[r²SCAN+rVV10] film of TiNb3O6(10-11) on AlSb(110): ideal work of separation (W_sep) = 1.29 J m⁻², shortest distance across the interface = 1.79 Å, dipole-induced potential shift at the interface = -0.823 eV
[r2SCAN meta-GGA] monoclinic rubidium tantalate: formation energy = -2.85 eV per atom
[r²SCAN+rVV10] Co(0001) on a PbF2(110) substrate (remark: this method failed a lab check: a work of adhesion's change between two substrates): separation work = 0.600 J m⁻², metal–substrate work of adhesion W_a (not exceeding 2σ_metal) = 0.604 J m⁻², contact angle (CA) = 140 °
[HSE06 with r²SCAN's spin-orbit shift] SrFI on HfSSe: calculated energy gap of HfSSe = 1.41 eV, calculated energy gap of SrFI = 5.42 eV
[r²SCAN+rVV10] film of Ta(110) on Cs(100), fit 4: ideal work of separation (W_sep) = 1.08 J m⁻², shortest distance across the interface = 3.58 Å, work function of Ta minus that of Cs = 2.95 eV
[r²SCAN+rVV10] film of Ag2GeS3(100) on CuGaS2(101): ideal work of separation (W_sep) = 0.488 J m⁻², shortest distance across the interface = 2.21 Å, dipole-induced potential shift at the interface = -0.189 eV
[r²SCAN+rVV10] film of BaMgF4(010) on WSe2(0001): ideal work of separation (W_sep) = 0.300 J m⁻², shortest distance across the interface = 3.06 Å, dipole-induced potential shift at the interface = 0.100 eV
[r²SCAN+rVV10] film of In(110) on Ag2BaSnS4(010), fit 3: shortest distance across the interface = 2.69 Å, dipole-induced potential shift at the interface = -0.420 eV
[r²SCAN+rVV10] film of Sr3SnO(100) on Cu(100): ideal work of separation (W_sep) = 1.83 J m⁻², shortest distance across the interface = 2.85 Å, work function of Sr3SnO minus that of Cu = -1.25 eV
[dielectric-dependent PBE0] 4H-SiC covered by Zr0.7Be0.3O1.7 (remark: a learned potential made the glass): calculated band-gap energy of the gate insulator = 5.86 eV
[r²SCAN+rVV10 with HSE06 band edges] WS2/Bi2Se3 bilayer (remark: this method failed a lab check: barrier for holes): valence band offset E_v(Bi2Se3) − E_v(WS2) = -0.433 eV
[r²SCAN+rVV10] film of TaB2(10-11) on NiO(100) (remark: this method failed a lab check: work of separation): ideal work of separation (W_sep) = 1.74 J m⁻²
[r²SCAN+rVV10] TiN(001) on an YF3(010) substrate: vertical distance across the interface = 2.12 Å
[r²SCAN+rVV10 with HSE06 band edges] KLaTe2(01-12)/Ge(100): valence band offset E_v(KLaTe2) − E_v(Ge) = -1.41 eV, conduction band offset E_c(KLaTe2) − E_c(Ge) = -0.117 eV
[r²SCAN+rVV10] film of LiGa(111) on SiS2(100) (remark: this method failed a lab check: work of separation): ideal work of separation (W_sep) = 0.214 J m⁻²
[r²SCAN+rVV10] film of Ba2ZnAs2(110) on Ge4As2Te7(0001): ideal work of separation (W_sep) = 0.434 J m⁻², shortest distance across the interface = 3.29 Å, dipole-induced potential shift at the interface = -2.03 eV
[r²SCAN+rVV10] Pt(111) on a Ta2O5(100) substrate (remark: this method failed a lab check: a work of adhesion's change between two substrates): separation work = 0.870 J m⁻², metal–substrate work of adhesion W_a (not exceeding 2σ_metal) = 0.871 J m⁻², contact angle (CA) = 126 °
[r²SCAN with HSE06 band edges] AlIr gate electrode on HfO2 (remark: a learned potential made the glass; doubtful): Schottky barrier to the valence band = 3.94 eV
[r²SCAN+rVV10 with HSE06 band edges] Lu2WO6(101)/rhombohedral Al2O3(01-12): valence band offset E_v(Lu2WO6) − E_v(Al2O3) = -0.0530 eV, conduction band offset E_c(Lu2WO6) − E_c(Al2O3) = -3.51 eV
[r²SCAN+rVV10] film of BaS(100) on cubic C(100): shortest distance across the interface = 1.75 Å
[r²SCAN+rVV10] film of ScGe2(010) on Ru(10-10): ideal work of separation (W_sep) = 4.53 J m⁻², shortest distance across the interface = 2.39 Å, work function of ScGe2 minus that of Ru = 0.283 eV
[r²SCAN+rVV10] film of SrN2O6(110) on Si(110), fit 2: ideal work of separation (W_sep) = 1.06 J m⁻², shortest distance across the interface = 1.59 Å, dipole-induced potential shift at the interface = -0.991 eV
[r²SCAN+rVV10 with HSE06 band edges] CrGeTe3(0001)/InN(10-10): valence band offset E_v(CrGeTe3) − E_v(InN) = 0.411 eV
[r2SCAN meta-GGA] Sb/CdSe(0001) contact: γ_int = 0.378 J m⁻²
[HSE06 with r²SCAN's spin-orbit shift] WSi2N4/MoSeTe bilayer: calculated energy gap of MoSeTe = 1.59 eV, calculated energy gap of WSi2N4 = 2.73 eV
[r²SCAN+rVV10 with HSE06 band edges] RuS2(100)/Bi2OS2(001): valence band offset E_v(RuS2) − E_v(Bi2OS2) = -0.109 eV, conduction band offset E_c(RuS2) − E_c(Bi2OS2) = 0.701 eV
[r²SCAN+rVV10] film of Sr2ZnN2(001) on MgAl2O4(100): shortest distance across the interface = 1.87 Å
[r²SCAN+rVV10] film of W2B(001) on perovskite CaSnO3(010): shortest distance across the interface = 1.92 Å, dipole-induced potential shift at the interface = 1.55 eV
[r²SCAN+rVV10 with HSE06 band edges] Li2O(111)/NiFe2O4(011) [spinel (111)]: valence band offset E_v(Li2O) − E_v(NiFe2O4) = -0.490 eV, conduction band offset E_c(Li2O) − E_c(NiFe2O4) = 3.66 eV
[r²SCAN+rVV10 with HSE06 band edges] hexagonal BN(0001)/CaCd2As2(0001), fit 2: valence band offset E_v(BN) − E_v(CaCd2As2) = -2.70 eV, conduction band offset E_c(BN) − E_c(CaCd2As2) = 1.92 eV
[r²SCAN+rVV10] film of Cu15Si4(100) on LaP(100): shortest distance across the interface = 2.21 Å, dipole-induced potential shift at the interface = 1.20 eV
[r²SCAN+rVV10] film of CoAl(100) on Sb(0001), fit 2: ideal work of separation (W_sep) = 3.29 J m⁻², shortest distance across the interface = 2.38 Å, work function of CoAl minus that of Sb = 0.177 eV